Simulation summary

We ran r²SCAN, from the Fermi surface on Sc2NS [P63/mmc] and found that its mean intraband plasma frequency is 3.83 eV.
We ran r²SCAN, from the Fermi surface on SnHgCu4 [F-43m] and found that its mean intraband plasma frequency is 6.47 eV.
We ran r²SCAN, from the Fermi surface on PbMg2N [R-3m] and found that its mean intraband plasma frequency is 5.70 eV.
We ran r²SCAN+rVV10, from the Fermi surface on Rh3TbB2 [P6/mmm] and found that its mean intraband plasma frequency is 5.00 eV.
When Ni2SrGe [Pmmn] is calculated with r²SCAN, from the Fermi surface, the mean intraband plasma frequency is 3.75 eV.
We ran r²SCAN, from the Fermi surface on Cu2CdZnTe4 [Pmn21] and found that its mean intraband plasma frequency is 3.03 eV.
We ran r²SCAN, from the Fermi surface on Ac2Te3S2 [Cmmm] and found that its mean intraband plasma frequency is 5.84 eV.
When TlSnO3 [Pm-3m] is calculated with r²SCAN+rVV10, from the Fermi surface, the mean intraband plasma frequency is 3.60 eV.
When Li5Te4F [I-4] is calculated with r²SCAN+rVV10, from the Fermi surface, the mean intraband plasma frequency is 5.28 eV.
When SnAg3 [I4/mmm] is calculated with r²SCAN+rVV10, from the Fermi surface, the mean intraband plasma frequency is 7.05 eV.
We ran r²SCAN+rVV10, from the Fermi surface on Ni6Sm3Sb5 [P21/m] and found that its mean intraband plasma frequency is 2.77 eV.
When TaBeB [C2/m] is calculated with r²SCAN, from the Fermi surface, the mean intraband plasma frequency is 3.11 eV.